With hybrid DFT (HSE06), we obtain for triclinic Mo$_8$W$_2$NbTa (P$\bar{1}$) (-1.2% (100) biaxial strain) a density of states within about 0.4 eV of the Fermi level of 0.381 states/eV per atom, an energy relative to the unstrained cell of 7.181 meV/atom and a mean in-plane stress, positive in tension of -6.232 GPa. Calculations on BaMn2Bi2O (P4/mmm) with DFT (r2SCAN) yield a density of states within about 0.4 eV of the Fermi level of 0.445 states/eV per atom, a highest zone-centre vibration of the computed cell of 411.7 cm⁻¹ and a largest spin moment on one atom of 3.968 μB. With DFT (r2SCAN), we obtain for NiPtPd8Bi2 (C2/m) a density of states within about 0.4 eV of the Fermi level of 0.825 states/eV per atom. Calculations on orthorhombic Ni$_2$LaAs$_2$ (Fmmm) with hybrid DFT (HSE06) yield a density of states within about 0.4 eV of the Fermi level of 0.292 states/eV per atom. With DFT-PBEsol, we obtain for trigonal Sn$_7$Ge$_3$PbSi (P3m1) a density of states within about 0.4 eV of the Fermi level of 0.111 states/eV per atom, a shear modulus (Hill average) of 24.49 GPa, a Young's modulus (Hill average) of 62.60 GPa, an elastic constant C11 of 82.67 GPa, an elastic constant C12 of 31.43 GPa and an elastic constant C13 of 26.24 GPa. With HSE12s+SOC, we obtain for monoclinic TiHfTe$_6$ (Pm) a density of states within about 0.4 eV of the Fermi level of 0.232 states/eV per atom. With HISS, we obtain for Ga7PBi6 (I-4m2) a density of states within about 0.4 eV of the Fermi level of 0.039 states/eV per atom. Calculations on monoclinic WCuSe$_4$ (P2/c) with DFT (r2SCAN) yield a density of states within about 0.4 eV of the Fermi level of 0.482 states/eV per atom. Calculations on tetragonal Al$_8$Ag$_2$RhTi (P422) (lattice parameters set to TiRhCu$_2$Al$_8$ values) with hybrid DFT (HSE06) yield a density of states within about 0.4 eV of the Fermi level of 0.363 states/eV per atom. With hybrid DFT (HSE06), we obtain for monoclinic WLuO$_4$ (P2/c) (+2.4% (010) biaxial strain) a density of states within about 0.4 eV of the Fermi level of 0.227 states/eV per atom, an energy relative to the unstrained cell of 11.46 meV/atom and a mean in-plane stress, positive in tension of 6.353 GPa. Calculations on orthorhombic Pt$_6$TaMg (Cmmm) with vdW-DF2 yield a density of states within about 0.4 eV of the Fermi level of 0.919 states/eV per atom, a highest zone-centre vibration of the computed cell of 214.9 cm⁻¹ and an energy of mixing from TaPt3 and MgPt3 in the I4/mmm structure of -2.745 meV/atom. Calculations on orthorhombic In$_3$AlAg$_4$Sc$_4$ (Imm2) with r2SCAN+SOC yield a density of states within about 0.4 eV of the Fermi level of 0.645 states/eV per atom and an energy of mixing from ScAgIn and ScAgAl in the P-6m2 structure of 2.858 meV/atom. With PBEsol+SOC, we obtain for orthorhombic Mo$_9$V$_2$Ti (Immm) a density of states within about 0.4 eV of the Fermi level of 0.614 states/eV per atom. Calculations on monoclinic ScSi$_2$ (scandium disilicide) (P2$_1$/m) with AM05 yield a density of states within about 0.4 eV of the Fermi level of 0.391 states/eV per atom. Calculations on trigonal TaNbCN (P31m) with DFT (r2SCAN) yield a density of states within about 0.4 eV of the Fermi level of 0.344 states/eV per atom. With rMS-RPBEl, we obtain for monoclinic Cu$_3$Rh$_2$IrMg$_6$ (C2/m) (pressurized to 12 GPa) a density of states within about 0.4 eV of the Fermi level of 0.307 states/eV per atom. Calculations on Ni₃MnY₂Ge₄ (C222) with DFT-PBEsol yield a density of states within about 0.4 eV of the Fermi level of 0.655 states/eV per atom, a shear modulus (Hill average) of 67.03 GPa, a Young's modulus (Hill average) of 172.5 GPa, a highest zone-centre vibration of the computed cell of 328.1 cm⁻¹, an energy of mixing from YMn2Ge2 and YNi2Ge2 in the I4/mmm structure of 17.96 meV/atom and a Poisson's ratio (Hill average) of 0.287. With PBEsol+SOC, we obtain for tetragonal WRuO$_4$ (I4$_1$md) a density of states within about 0.4 eV of the Fermi level of 0.209 states/eV per atom. With DFT (LDA), we obtain for tetragonal ZnNiV$_2$Ti$_2$ (I$\bar{4}$m2) a density of states within about 0.4 eV of the Fermi level of 1.206 states/eV per atom. Calculations on Pd2AgAu (P2/m) with DFT-PBEsol yield a density of states within about 0.4 eV of the Fermi level of 0.666 states/eV per atom, a highest zone-centre vibration of the computed cell of 209.7 cm⁻¹ and an energy of mixing from PdAg and PdAu in the R-3m structure of -14.89 meV/atom. With r2SCAN+D3(BJ)-ATM, we obtain for CaMgSc4In6 (C2/m) a density of states within about 0.4 eV of the Fermi level of 0.632 states/eV per atom. With revTPSS, we obtain for tetragonal Al$_6$Pt$_4$RhIr (I4/mmm) a density of states within about 0.4 eV of the Fermi level of 0.305 states/eV per atom. With v2-sregTM, we obtain for cubic titanium carbide a density of states within about 0.4 eV of the Fermi level of 0.153 states/eV per atom. Calculations on Hf2Nb2In (I4/mmm) with DFT (r2SCAN) yield a density of states within about 0.4 eV of the Fermi level of 0.838 states/eV per atom.